DFT results

VSi2 on Cd2SeTe(001) | r²SCAN with HSE06 band edges (remark: this method failed a lab check: a barrier's change between two contacts on one III–V crystal; this method failed a lab check: a barrier's change between two nitrides or other such compounds on Si or Ge) | electron barrier: 0.146 eV | hole barrier: 0.951 eV
face-centered cubic Al(100)/cubic RbCl(100) interface | r²SCAN+rVV10 with HSE06 band edges (remark: this method failed a lab check: a barrier's change between two metals on one substrate) | electron barrier: 2.60 eV | hole barrier: 3.69 eV
Fm-3m Ag(111) on Fm-3m K2PtCl6(111) | r²SCAN+rVV10 with HSE06 band edges (remark: this method failed a lab check: a barrier's change between two metals on one substrate) | electron barrier: 0.490 eV | hole barrier: 2.43 eV
hexagonal C(0001)/orthorhombic Si2N2O(010) interface | r²SCAN+rVV10 with HSE06 band edges (remark: this method failed a lab check: a barrier's change between two metals on one substrate) | electron barrier: 3.56 eV | hole barrier: 3.09 eV
cubic NbC(100)/tetragonal GeO2(100) interface | r²SCAN+rVV10 with HSE06 band edges (remark: this method failed a lab check: a barrier's change between two metals on one substrate) | electron barrier: -0.0186 eV | hole barrier: 3.77 eV
fcc Ni(111)/trigonal Se(10-10) interface | r²SCAN+rVV10 with HSE06 band edges (remark: this method failed a lab check: a barrier's change between two metals on one substrate) | electron barrier: 0.916 eV | hole barrier: 0.659 eV
Pnma Co2Si(100) on C2/c BiVO4(010) | r²SCAN+rVV10 with HSE06 band edges (remark: this method failed a lab check: a barrier's change between two metals on one substrate) | electron barrier: 0.449 eV | hole barrier: 2.69 eV
Ta2Si/Si(111) metal-semiconductor junction | r²SCAN with HSE06 band edges | electron barrier: 0.521 eV | hole barrier: 0.598 eV